{"compound": "pristine GaAs(110)", "system": "Cl atom (in Cl3Hf; bonded to Hf; one of 3 alike) of the adsorbed product of the step HfCl4 → HfCl3* + Cl*, coverage 0.74 per nm²", "method": "PBEsol ΔSCF on r2SCAN+rVV10 geometries", "remark": "not checked against measurements; the product may have lower forms", "Cl 2p3/2 binding energy shift relative to Cl bonded to Hf in gas-phase HfCl4 [eV]": -1.44}
{"compound": "gas-phase reaction Hf(NiPr2)(OMe)3 → Hf(OMe)3 + NiPr2", "method": "PBE0-D3(BJ)", "remark": "not checked against measurements", "reaction enthalpy for bond cleavage at 298 K [kJ mol⁻¹]": 357.7, "ΔS of reaction at T = 298 K and p = 1 bar [J/(mol K)]": 228}
{"compound": "pristine RuAl(110)", "system": "surface Al atom (bonded to 6 Ru and 2 Al, and to N and Si of the adsorbate; 0.2 Å above the adsorbate-free surface's top heavy atom) beside reacted SiH3(NMe2) (split into C2H7NSi (on Al and Ru) and 2 × H (on Ru)), coverage 1.00 per nm²", "method": "r2SCAN+rVV10", "remark": "other products may be lower", "minimum Al–Ru bond length [Å]": 2.58, "max. Al-Ru bond distance [Å]": 2.70, "smallest bond length d(Al–Al) [Å]": 2.99, "longest Al–Al bond [Å]": 3.00, "Al–N(ads) bond length [Å]": 2.12, "Al–Si(ads) bond length [Å]": 2.60}
{"compound": "bare Ru(0001) surface", "system": "reaction Ru(EtCp)2 → C14H17Ru* + H* (by C-H scission; Ru(EtCp)2 = bis(ethylcyclopentadienyl)ruthenium) at a full inhibitor layer of CF3COOH (bound by CF3COOH → C2O2F3* + ½ H2; 6.3 per nm²), 1.57 nm² cell, gas at 10 Pa", "method": "transition-state theory on optB88-vdW//r2SCAN+rVV10", "remark": "not checked against measurements; from a constrained structure, not a true saddle; the inhibitors move aside, over an unknown barrier; with estimated vibrations", "Arrhenius activation energy referenced to the adsorbed state at 250 °C [eV]": 4.52, "log10 of the surface reaction rate constant relative to the adsorbed state, k in s⁻¹, T = 250 °C": -30.7, "log10 of the reaction probability per impingement at T = 250 °C": -39.6}
{"compound": "a-Ga-Zn-O (cation ratio Ga:Zn = 1:5)", "system": "O atom (bonded to 1 Ga and 3 Zn; 3.68 Å from the defect) at interstitial H (charge +1; as a hydroxyl; nearest metals Zn at 2.4 Å, Zn at 2.4 Å, Zn at 2.6 Å, Zn at 2.8 Å and Zn at 2.8 Å)", "method": "r2SCAN", "remark": "such values missed their lab check; a learned potential made the glass; includes a lasting rearrangement of the glass", "¹⁷O quadrupolar coupling constant C_Q [MHz]": 3.25, "electric field gradient asymmetry parameter": 0.29}
{"compound": "ferroelectric orthorhombic HfO2", "system": "H at the O position (H(O)), on the 4a site with 4 Hf + 3 O neighbours at a mean 2.33 Å", "method": "G0W0 from r2SCAN + r2SCAN relaxation energies", "remark": "the carriers may be the host's own; the host's gap may be too narrow; the carriers probably lie mostly on the host's atoms; not converged with the cell's size; not checked against measurements", "(−1/+1) charge transition level above the VBM [eV]": 5.17}
{"compound": "vacant O site near the boundary between non-crystalline SiO2 and non-crystalline InGaZnO4", "system": "3.0 Å into the amorphous SiO2 from interface 2, at a site bonded to 2 Si, Fermi level at the VBM of amorphous InGaZnO4, against O2 molecules", "method": "r2SCAN", "remark": "one site in one model; not converged with the cell's size; not checked against measurements", "defect formation energy in charge state +2 [eV]": -0.31}
{"compound": "gas-phase reaction SiCl4 → SiCl3 + Cl", "method": "r2SCAN-D4//PBE0-D3(BJ)", "reaction enthalpy at 298 K [kJ mol⁻¹]": 441.7}